Computed values

BEEF-vdW, on RPBE's structures run on (111)-oriented orthorhombic ZrTaBC surface (Cmcm), slab: large finished: BEEF-vdW adsorption energy of CO = -1.75 eV
r2SCAN+rVV10 run on trigonal Co2Ga2Rh3Te8 (P-3m1) finished: atomic volume = 23.5 Å³/atom